First-principles data

1. amorphous In-Ga-Zn oxide (In:Ga:Zn = 1:1:2), defect-free, quenched sample 7: r²SCAN ΔSCF (remark: such values missed their lab check; a learned potential made the glass) change in the mean binding-energy difference O 1s less In 3d (relative to crystalline In2O3) 0.12 eV, change in the mean binding-energy difference O 1s less Ga 2p (relative to crystalline β-Ga2O3) -0.30 eV, change in the mean binding-energy difference O 1s less Zn 2p (relative to crystalline ZnO) -0.34 eV